hybrid DFT (HSE06) gives a threefold-coordinated As with a dangling bond, bonded to one As, one Ga and one In, near the interface of Al2O3 on the As-terminated In0.5Ga0.5As(001) surface (1.4 Å into the In0.5Ga0.5As from interface 2, the lower As-terminated (001) face of In0.5Ga0.5As against Al2O3, total charge 0, reaction: As• + H2 → As-H + H) (remark: one path at one site in one model; the dangling bond's spin starts on another atom; the released atom ends up bonded, not free; the end is hardly a minimum; not checked against measurements) an energy change from the isolated neutral dangling bond and gaseous H2 to the final state of 0.46 eV.
DFT (r2SCAN) predicts that a silicon dangling bond back-bonded to three silicon atoms near the interface of SiO2 with Si(001) (model #3) (0.8 Å into the Si from interface 2, total charge 0, reaction: Si• + H2 → Si-H + H) (remark: one path at one site in one model; the end was held apart, and is no minimum; the same calculation in HSE06 missed its lab check) has an energy change from the isolated neutral dangling bond and gaseous H2 to the final state of 1.33 eV.
LC-ωPBE predicts that a threefold-coordinated N with a dangling bond (bonded to three Ga) near the Al2O3/GaN(0001) interface (1.1 Å into the GaN from interface 2, the N face, (000-1), of GaN against Al2O3, total charge 0, reaction: N• + H2 → N-H + H) (remark: one path at one site in one model; the released atom ends up bonded, not free; not checked against measurements) has an energy change from the isolated neutral dangling bond and gaseous H2 to the final state of -0.17 eV and a ΔE of reaction, isolated reactants to isolated products of -0.40 eV.
hybrid DFT (HSE06) gives an N dangling bond bonded to two Si and one Ga, close to the interface of Si3N4 on polar GaN faces (1.5 Å into the amorphous Si3N4 from interface 1, the Ga face, (0001), of GaN against Si3N4, total charge 0, reaction: N• + H2 → N-H + H) (remark: one path at one site in one model; the bonds that change differ from those named; the released atom ends up bonded, not free; not checked against measurements) an energy change from the isolated neutral dangling bond and gaseous H2 to the final state of -0.90 eV and a ΔE of reaction, isolated reactants to isolated products of -0.43 eV.
hybrid DFT (HSE06) gives a Si dangling bond back-bonded to three N atoms near the interface of Si3N4 on the polar faces of Al0.25Ga0.75N (1.0 Å into the amorphous Si3N4 from interface 2, the N face, (000-1), of Al0.25Ga0.75N against Si3N4, total charge 0, reaction: Si• + H2 → Si-H + H) (remark: one path at one site in one model; the products have a lower arrangement; not checked against measurements) an energy change from the isolated neutral dangling bond and gaseous H2 to the final state of 0.65 eV.
r2SCAN+rVV10 predicts that a near-interface Si dangling bond backed by three C, SiO2 on 4H-SiC(11-20) (0.8 Å into the 4H-SiC from interface 1, total charge 0, reaction: Si• + H2 → Si-H + H) (remark: one path at one site in one model; the end is hardly a minimum; the same calculation in HSE06 missed its lab check) has an energy change from the isolated neutral dangling bond and gaseous H2 to the final state of 0.59 eV.
DFT (r2SCAN) gives a Ge DB backed by three Ge atoms near the Ge(001)/HfO2 interface (0.7 Å into the Ge from interface 2, the lower (001) face of Ge against HfO2, total charge 0, reaction: Ge• + H2 → Ge-H + H) (remark: one path at one site in one model; the released atom ends up bonded, not free; an end point may not be fully relaxed; the path dips below its end; not checked against measurements) an energy change from the isolated neutral dangling bond and gaseous H2 to the final state of 0.75 eV.
hybrid DFT (HSE06) predicts that an Si2=N• dangling bond near the Si3N4/Si(001) interface (3.1 Å into the amorphous Si3N4 from interface 1, total charge 0, reaction: N• + H2 → N-H + H) (remark: one path at one site in one model; the products have a lower arrangement; not checked against measurements) has an energy change from the isolated neutral dangling bond and gaseous H2 to the final state of -0.09 eV.